Calculated properties

r²SCAN predicts that CuSn(BO3)2 (space group P-1) has a Cu spin moment magnitude (with SOC) of 0.73 μ_B.
r2SCAN+U gives Al2Np2O5 (space group P4/mmm) a Np spin moment magnitude (with SOC) of 3.51 μ_B.
r²SCAN predicts that V2AlSb3 (space group P-4m2) has a V spin moment magnitude (with SOC) of 0.50 μ_B.
r2SCAN+U+rVV10 predicts that Fr3TiCl6 (space group C2/c) has a Ti spin moment magnitude (with SOC) of 0.84 μ_B and a net spin magnetisation including spin-orbit coupling of 1.00 μB per formula unit.
r²SCAN gives K3AmF8 (space group I4/mmm) an Am spin moment magnitude (with SOC) of 3.58 μ_B and a net spin magnetisation including spin-orbit coupling of 3.83 μB per formula unit.
r²SCAN predicts that LiCa3PtO6 (space group R-3c) has a Pt spin moment magnitude (with SOC) of 0.21 μ_B and a net spin magnetisation including spin-orbit coupling of 0.66 μB per formula unit.
r2SCAN+rVV10 predicts that Cs5PtBi2 (space group R-3m) has a Pt spin moment magnitude (with SOC) of 0.22 μ_B.
r2SCAN+rVV10 predicts that rock-salt CeTe has a Ce spin moment magnitude (with SOC) of 1.19 μ_B and a net spin magnetisation including spin-orbit coupling of 1.35 μB per formula unit.
r2SCAN+U gives Sr3Mn2CmO8 (space group Amm2) a Mn spin moment magnitude (with SOC) of 3.06 μ_B, a magnitude of the Cm spin magnetic moment with spin-orbit coupling of 6.25 μ_B and a net spin magnetisation including spin-orbit coupling of 0.16 μB per formula unit.
r²SCAN predicts that Mg4NiIr (space group P4/mmm) has a Ni spin moment magnitude (with SOC) of 0.32 μ_B.
r2SCAN+U predicts that Sr2Pb2EuCu3O8 (space group P4/mmm) has a Eu spin moment magnitude (with SOC) of 5.99 μ_B.
r2SCAN+U+rVV10 predicts that LiTl2CrCl6 (space group P-3m1) has a Cr spin moment magnitude (with SOC) of 2.72 μ_B.
r²SCAN predicts that KIrV2O8 (space group C2/m) has an Ir spin moment magnitude (with SOC) of 0.68 μ_B and a net spin magnetisation including spin-orbit coupling of 1.71 μB per formula unit.
r2SCAN+U+rVV10 gives TlCrGeCl6 (space group P312) a Cr spin moment magnitude (with SOC) of 2.73 μ_B.
r²SCAN predicts that KPuGeO5 (space group C2/c) has a Pu spin moment magnitude (with SOC) of 2.52 μ_B and a net spin magnetisation including spin-orbit coupling of 2.85 μB per formula unit.
r²SCAN gives Cr3Pt12Al (space group P4/mmm) a Cr spin moment magnitude (with SOC) of 3.10 μ_B and a net spin magnetisation including spin-orbit coupling of 9.06 μB per formula unit.
r²SCAN gives CaNpVO6 (space group C2/c) a Np spin moment magnitude (with SOC) of 1.45 μ_B.
r²SCAN predicts that Ra2PdAmO6 (space group Fm-3m) has a Pd spin moment magnitude (with SOC) of 0.18 μ_B, an Am spin moment magnitude (with SOC) of 4.24 μ_B and a net spin magnetisation including spin-orbit coupling of 4.82 μB per formula unit.
r²SCAN gives Heusler Au2MnIn a Mn spin moment magnitude (with SOC) of 4.26 μ_B and a net spin magnetisation including spin-orbit coupling of 4.27 μB per formula unit.
r2SCAN+U+rVV10 gives Bi2MnBr8 (space group C2/m) a Mn spin moment magnitude (with SOC) of 4.55 μ_B and a net spin magnetisation including spin-orbit coupling of 5.00 μB per formula unit.
r²SCAN gives Li2LaPuO2Se2 (space group P4mm) a Pu spin moment magnitude (with SOC) of 4.20 μ_B and a net spin magnetisation including spin-orbit coupling of 4.83 μB per formula unit.
r2SCAN+rVV10 predicts that CmI2Br (space group C2/m) has a magnitude of the Cm spin magnetic moment with spin-orbit coupling of 6.58 μ_B.
r²SCAN gives SrCu3Hf4O12 (space group Im-3) a Cu spin moment magnitude (with SOC) of 0.66 μ_B.
r²SCAN gives Li3YbSb2 (space group P-3m1) an Yb spin moment magnitude (with SOC) of 0.30 μ_B.
r²SCAN predicts that EuHfSi2O7 (space group C2) has a Eu spin moment magnitude (with SOC) of 6.64 μ_B and a net spin magnetisation including spin-orbit coupling of 6.98 μB per formula unit.
r²SCAN predicts that Yb2CoIr3 (space group R-3m) has an Yb spin moment magnitude (with SOC) of 0.20 μ_B, a Co spin moment magnitude (with SOC) of 1.63 μ_B, an Ir spin moment magnitude (with SOC) of 0.14 μ_B and a net spin magnetisation including spin-orbit coupling of 2.19 μB per formula unit.
r²SCAN gives Li2Np2VS6 (space group C2/m) a Np spin moment magnitude (with SOC) of 2.92 μ_B, a V spin moment magnitude (with SOC) of 2.19 μ_B and a net spin magnetisation including spin-orbit coupling of 8.73 μB per formula unit.
r²SCAN gives Y2Sc3PuS6 (space group C2/m) a Pu spin moment magnitude (with SOC) of 4.74 μ_B and a net spin magnetisation including spin-orbit coupling of 5.33 μB per formula unit.
r2SCAN+rVV10 predicts that KTl2TcI8 (space group P2/m) has a Tc spin moment magnitude (with SOC) of 2.01 μ_B.
r²SCAN predicts that CrNi7As2Te2 (space group I4/mmm) has a Cr spin moment magnitude (with SOC) of 2.58 μ_B and a net spin magnetisation including spin-orbit coupling of 3.15 μB per formula unit.
r²SCAN gives NiPt2B (space group Pnma) a Ni spin moment magnitude (with SOC) of 0.23 μ_B and a net spin magnetisation including spin-orbit coupling of 0.26 μB per formula unit.
r²SCAN predicts that TiTa2VC4 (space group P2/m) has a V spin moment magnitude (with SOC) of 0.68 μ_B.